First-principles data

According to r²SCAN+rVV10, one B atom on free-standing monolayer h-BN with a 21.8° tilt boundary of pentagons and heptagons, with B-B bonds (the relaxed defect's two sides differ, and one is called the upper) (remark: r2SCAN+rVV10 missed the one such barrier measured; bonds of the sheet break open; the top is no saddle, but the path's highest minimum; only between two bound sites, not for getting free; leaving the opening costs more; changing places with one of the sheet's atoms may be far easier) has a barrier to pass through the sheet from where it lands (from above) of 0.73 eV and a barrier to pass through the sheet from where it lands (from below) of 0.00 eV. According to HSE06+rVV10 on r²SCAN+rVV10 geometries, an Pt adatom on a free-standing 1H-MoS$_{2}$ monolayer with a single top-side S vacancy, biaxially stretched by 4% (remark: not checked against measurements) has a barrier to pass through the sheet from where it lands (from above) of 3.59 eV and a barrier to pass through the sheet from where it lands (from below) of 0.70 eV. At the rev-vdW-DF2 on r²SCAN+rVV10 geometries level, a single chlorine atom on a suspended single-layer 1H-WS$_{2}$ membrane with one sulfur atom missing from its upper side (remark: r2SCAN+rVV10 missed the one such barrier measured; bonds of the sheet break open; the atom probably desorbs more easily than it passes; partly strain, at r2SCAN+rVV10's lattice constant) shows a barrier to pass through the sheet from where it lands (from above) of 7.42 eV and a barrier to pass through the sheet from where it lands (from below) of 5.60 eV. At the r²SCAN+rVV10 level, one Ti atom on free-standing pristine monolayer 1T-PtS2 (remark: not checked against measurements; may not be converged; a trap on the path costs more to leave) shows a barrier to pass through the sheet from where it lands of 0.40 eV. According to rev-vdW-DF2 on r²SCAN+rVV10 geometries, single strontium atom on free-standing graphene with a divacancy whose 4 rim atoms alternate N, O, N, ... (remark: not checked against measurements; leaving the opening costs more) has a barrier to pass through the sheet from where it lands of 1.80 eV. According to rev-vdW-DF2 on r²SCAN+rVV10 geometries, one N atom on free-standing monolayer 1H-MoS$_{2}$ lacking two S atoms, one from each face and as near each other as possible (remark: r2SCAN+rVV10 missed the one such barrier measured; bonds of the sheet break open; only between two bound sites, not for getting free; leaving the opening costs more; partly strain, at r2SCAN+rVV10's lattice constant) has a barrier to pass through the sheet from where it lands of 0.30 eV. At the r²SCAN+rVV10 level, single Cd atom on free-standing monolayer 1H-MoSe$_{2}$ with a V_MoSe6 vacancy complex (one Mo and its six Se neighbours missing) (remark: not checked against measurements; the empty opening is metastable; the atom falls into the opening, which then holds it; leaving the opening costs more) shows a barrier to pass through the sheet from where it lands of 0.00 eV. According to HSE06-D3(BJ) on r²SCAN+rVV10 geometries, one Cl atom on free-standing pristine monolayer 1H-MoS2 (remark: r2SCAN+rVV10 missed the one such barrier measured; bonds of the sheet break open; new bonds form within the sheet; the atom probably desorbs more easily than it passes; partly strain, at r2SCAN+rVV10's lattice constant) has a barrier to pass through the sheet from where it lands of 7.58 eV.